Simulation summary

Task: estimate the GGA-PBEsol result for a neutral Hg interstitial in CdHg2Zn2Te5 (space group Imm2) (30-atom cell).
Answer: largest host-atom relaxation distance 0.189 Å

Q: What does GGA-PBEsol give for a neutral N interstitial in TaNb2N3 (space group P-6m2) (24-atom cell)?
A: The largest host-atom relaxation distance is 0.669 Å.

Q: What does LDA give for a neutral interstitial copper atom in Sn₂GeSi₅ (space group Pm, No. 6) (32-atom supercell)?
A: The largest host-atom relaxation distance is 0.069 Å.

Task: estimate the GGA-PBE result for a neutral interstitial hydrogen atom in Mg₃Zn₂O₅ (space group R3̄m, No. 166) (40-atom supercell).
Answer: largest host-atom relaxation distance 0.344 Å

Q: What does PBE+D3(BJ) give for neutral interstitial selenium in TaWS₂Se₂ (space group P6̄m2, No. 187) (24-atom supercell)?
A: The largest host-atom relaxation distance is 1.228 Å.

Q: What does GGA-PBE give for neutral interstitial silicon in β-trisilicon tetranitride (28-atom supercell)?
A: The largest host-atom relaxation distance is 0.272 Å.

Q: What does GGA-PBE give for a neutral interstitial nitrogen atom in Au₂Cu (space group P3̄m1, No. 164) (27-atom supercell)?
A: The largest host-atom relaxation distance is 0.225 Å.

Q: What does GGA-PBE give for neutral interstitial copper in lanthanum copper oxyselenide (space group P4/nmm, No. 129) (32-atom supercell)?
A: The largest host-atom relaxation distance is 2.059 Å.